DFT results

## Ba3In8Ge3 (Immm, orthorhombic)
r²SCAN results
imaginary part of the interband dielectric function at 3 eV: 12
imaginary part of the interband dielectric function at 5 eV: 4.3

## Ba2Pd3AuGe4 (P-4m2)
r²SCAN results
imaginary part of the interband dielectric function at 3 eV: 5.4
imaginary part of the interband dielectric function at 5 eV: 6.4

## La2Pt5Zn5 (Pmmm)
r²SCAN results
imaginary part of the interband dielectric function at 3 eV: 9.0
imaginary part of the interband dielectric function at 5 eV: 7.1

## Mg4NiIn (Immm)
r²SCAN results
imaginary part of the interband dielectric function at 3 eV: 9.6
imaginary part of the interband dielectric function at 5 eV: 2.1

## FeZn13 (C2/m, monoclinic)
r²SCAN results
imaginary part of the interband dielectric function at 3 eV: 22
imaginary part of the interband dielectric function at 5 eV: 3.9

## Nb6Mo5Ru (Immm, orthorhombic)
r²SCAN results
imaginary part of the interband dielectric function at 0.5 eV: 81
imaginary part of the interband dielectric function at 0.75 eV: 45
imaginary part of the interband dielectric function at 1 eV: 36
imaginary part of the interband dielectric function at 1.25 eV: 34
imaginary part of the interband dielectric function at 1.5 eV: 30
imaginary part of the interband dielectric function at 2 eV: 27

## Ba2NiRhIn6 (R-3m, rhombohedral)
r²SCAN results
imaginary part of the interband dielectric function at 3 eV: 13
imaginary part of the interband dielectric function at 5 eV: 4.6

## Sc3HfZr4N8 (R-3m, rhombohedral)
r²SCAN results
imaginary part of the interband dielectric function at 3 eV: 1.7
imaginary part of the interband dielectric function at 5 eV: 5.1

## SrMg2RuGa (P4/mmm, tetragonal)
r²SCAN results
imaginary part of the interband dielectric function at 0.5 eV: 8.3
imaginary part of the interband dielectric function at 0.75 eV: 3.9
imaginary part of the interband dielectric function at 1 eV: 4.5
imaginary part of the interband dielectric function at 1.25 eV: 6.2
imaginary part of the interband dielectric function at 1.5 eV: 5.5
imaginary part of the interband dielectric function at 2 eV: 11

## Sr2AgGe (Fm-3m, cubic)
r²SCAN results
imaginary part of the interband dielectric function at 3 eV: 9.5
imaginary part of the interband dielectric function at 5 eV: 3.2

## RuIrPdPt (P4mm)
r²SCAN results
imaginary part of the interband dielectric function at 3 eV: 17
imaginary part of the interband dielectric function at 5 eV: 4.8

## TaNi2Zn (P4/mmm, tetragonal)
r²SCAN results
imaginary part of the interband dielectric function at 0.5 eV: 60
imaginary part of the interband dielectric function at 0.75 eV: 48
imaginary part of the interband dielectric function at 1 eV: 40
imaginary part of the interband dielectric function at 1.25 eV: 31
imaginary part of the interband dielectric function at 1.5 eV: 23
imaginary part of the interband dielectric function at 2 eV: 19

## SrZn2Si2 (P4/nmm, tetragonal)
r²SCAN results
imaginary part of the interband dielectric function at 3 eV: 23
imaginary part of the interband dielectric function at 5 eV: 7.0

## YAsSe (Pnma)
r²SCAN results
imaginary part of the interband dielectric function at 0.5 eV: 16
imaginary part of the interband dielectric function at 0.75 eV: 20
imaginary part of the interband dielectric function at 1 eV: 14
imaginary part of the interband dielectric function at 1.25 eV: 16
imaginary part of the interband dielectric function at 1.5 eV: 16
imaginary part of the interband dielectric function at 2 eV: 17

## Ba2AgIn (P4/mmm, tetragonal)
r²SCAN results
imaginary part of the interband dielectric function at 0.5 eV: 37
imaginary part of the interband dielectric function at 0.75 eV: 58
imaginary part of the interband dielectric function at 1 eV: 35
imaginary part of the interband dielectric function at 1.25 eV: 16
imaginary part of the interband dielectric function at 1.5 eV: 13
imaginary part of the interband dielectric function at 2 eV: 7.3

## Sc3Ir2Zn3 (P-62m)
r²SCAN results
imaginary part of the interband dielectric function at 3 eV: 13
imaginary part of the interband dielectric function at 5 eV: 7.3

## Sn8Sb3 (R-3m, rhombohedral)
r2SCAN+rVV10 results
imaginary part of the interband dielectric function at 0.5 eV: 166
imaginary part of the interband dielectric function at 0.75 eV: 80
imaginary part of the interband dielectric function at 1 eV: 75
imaginary part of the interband dielectric function at 1.25 eV: 49
imaginary part of the interband dielectric function at 1.5 eV: 31
imaginary part of the interband dielectric function at 2 eV: 15

## AuSbAs2 (R3m, rhombohedral)
r²SCAN results
imaginary part of the interband dielectric function at 0.5 eV: 126
imaginary part of the interband dielectric function at 0.75 eV: 100
imaginary part of the interband dielectric function at 1 eV: 60
imaginary part of the interband dielectric function at 1.25 eV: 75
imaginary part of the interband dielectric function at 1.5 eV: 37
imaginary part of the interband dielectric function at 2 eV: 18

## YSc2Cu3 (P4/mmm)
r²SCAN results
imaginary part of the interband dielectric function at 3 eV: 7.7
imaginary part of the interband dielectric function at 5 eV: 8.5

## Mo2Rh3Ir3 (Pm, monoclinic)
r²SCAN results
imaginary part of the interband dielectric function at 0.5 eV: 73
imaginary part of the interband dielectric function at 0.75 eV: 65
imaginary part of the interband dielectric function at 1 eV: 46
imaginary part of the interband dielectric function at 1.25 eV: 42
imaginary part of the interband dielectric function at 1.5 eV: 45
imaginary part of the interband dielectric function at 2 eV: 49

## Rb2Pd2Hg (R-3m, rhombohedral)
r2SCAN+rVV10 results
imaginary part of the interband dielectric function at 0.5 eV: 30
imaginary part of the interband dielectric function at 0.75 eV: 9.8
imaginary part of the interband dielectric function at 1 eV: 5.4
imaginary part of the interband dielectric function at 1.25 eV: 4.7
imaginary part of the interband dielectric function at 1.5 eV: 4.3
imaginary part of the interband dielectric function at 2 eV: 3.6

## LaTe3 (Cmcm, orthorhombic)
r2SCAN+rVV10 results
imaginary part of the interband dielectric function at 3 eV: 5.8
imaginary part of the interband dielectric function at 5 eV: 8.7

## Sc4RuPt2 (R-3m, rhombohedral)
r²SCAN results
imaginary part of the interband dielectric function at 0.5 eV: 13
imaginary part of the interband dielectric function at 0.75 eV: 13
imaginary part of the interband dielectric function at 1 eV: 22
imaginary part of the interband dielectric function at 1.25 eV: 32
imaginary part of the interband dielectric function at 1.5 eV: 32
imaginary part of the interband dielectric function at 2 eV: 14

## Au6Zn8Ge (R-3)
r²SCAN results
imaginary part of the interband dielectric function at 0.5 eV: 120
imaginary part of the interband dielectric function at 0.75 eV: 56
imaginary part of the interband dielectric function at 1 eV: 38
imaginary part of the interband dielectric function at 1.25 eV: 34
imaginary part of the interband dielectric function at 1.5 eV: 34
imaginary part of the interband dielectric function at 2 eV: 20

## GdScSi (I4/mmm, tetragonal)
r²SCAN results
imaginary part of the interband dielectric function at 3 eV: 12
imaginary part of the interband dielectric function at 5 eV: 7.7

## ordered CuSe0.5S1.5 (Pm, monoclinic)
r²SCAN results
imaginary part of the interband dielectric function at 0.5 eV: 16
imaginary part of the interband dielectric function at 0.75 eV: 16
imaginary part of the interband dielectric function at 1 eV: 9.8
imaginary part of the interband dielectric function at 1.25 eV: 5.5
imaginary part of the interband dielectric function at 1.5 eV: 4.0
imaginary part of the interband dielectric function at 2 eV: 1.7

## Ni4IrPt5 (P4/mmm, tetragonal)
r²SCAN results
imaginary part of the interband dielectric function at 3 eV: 13
imaginary part of the interband dielectric function at 5 eV: 5.3

## PrZn11 (I41/amd)
r²SCAN results
imaginary part of the interband dielectric function at 3 eV: 20
imaginary part of the interband dielectric function at 5 eV: 4.8

## YSc3Al8 (R3m)
r²SCAN results
imaginary part of the interband dielectric function at 3 eV: 14
imaginary part of the interband dielectric function at 5 eV: 9.0

## ScHf2Al2 (P4/mbm)
r²SCAN results
imaginary part of the interband dielectric function at 3 eV: 11
imaginary part of the interband dielectric function at 5 eV: 8.5

## CuAu2Zn (I-4m2, tetragonal)
r²SCAN results
imaginary part of the interband dielectric function at 0.5 eV: 57
imaginary part of the interband dielectric function at 0.75 eV: 36
imaginary part of the interband dielectric function at 1 eV: 24
imaginary part of the interband dielectric function at 1.25 eV: 12
imaginary part of the interband dielectric function at 1.5 eV: 7.0
imaginary part of the interband dielectric function at 2 eV: 4.1

## YbAg (Pnma)
r²SCAN results
imaginary part of the interband dielectric function at 3 eV: 5.1
imaginary part of the interband dielectric function at 5 eV: 2.9